Computed values

Crystal; Space group; Case; Method; Result
GaZr3N5; No. 12; -; r2SCAN; "calculated density 5.86 g/cm3; decomposition energy ΔEd (compound minus competing phases) 81 meV per atom; cohesive energy 6.34 eV/atom"
Y2MgO4; No. 164; -; r2SCAN; "calculated density 4.89 g/cm3; decomposition energy ΔEd (compound minus competing phases) 70 meV per atom; cohesive energy 6.59 eV/atom"
Nb12Mn3Fe; No. 202; element: Fe; r2SCAN, contact part; Fermi-contact part of the iron hyperfine field (HFF) 3.6 T
TaCo3CuAs4; No. 6; -; r2SCAN+rVV10; "decomposition energy ΔEd (compound minus competing phases) 56 meV per atom; cohesive energy 4.67 eV/atom"
CaGa2GeN4; No. 152; -; the learned potential PET-MAD, at its own relaxed structure and not DFT's; "volume V after geometry optimisation with a machine-learned force field 12.23 Å^3/atom; MLIP formation energy (MLIP-relaxed structures) -0.663 eV/atom; MLIP energy above competing phases (MLIP-relaxed structures) 63 meV per atom"
InAlSn3N4; No. 1; -; r2SCAN+rVV10; "calculated density 6.51 g/cm3; decomposition energy ΔEd (compound minus competing phases) 72 meV per atom; cohesive energy 4.34 eV/atom; D(EF) 0.12 per eV per atom"
OsSbO5; P21/c; -; r2SCAN+rVV10; volume per atom 11.1 Å^3/atom
NbAu7; No. 47; -; r2SCAN; net spin moment 0.00 μ_B/atom
Ba2GeO3; No. 62; -; r2SCAN; "calculated density 5.94 g/cm3; decomposition energy ΔEd (compound minus competing phases) 65 meV per atom; cohesive energy 5.21 eV/atom"
Ni2ZrO5; Pbam; -; r2SCAN+U; volume per atom 9.9 Å^3/atom
Ta(BF4)F4; No. 121; -; r2SCAN+rVV10; net spin moment 0.00 μ_B/atom
YCo3Ag3; No. 63; -; r2SCAN; "calculated density 8.60 g/cm3; decomposition energy ΔEd (compound minus competing phases) 69 meV per atom; cohesive energy 3.92 eV/atom; D(EF) 0.50 per eV per atom"
ZrTi2Nb; No. 191; -; r2SCAN; B0 104 GPa
GeSe2; No. 164; -; r2SCAN+rVV10; net spin moment 0.00 μ_B/atom
B26P3; P-1; -; r2SCAN; volume per atom 8.3 Å^3/atom
orthorhombic SiS2; -; -; r2SCAN; net spin moment 0.00 μ_B/atom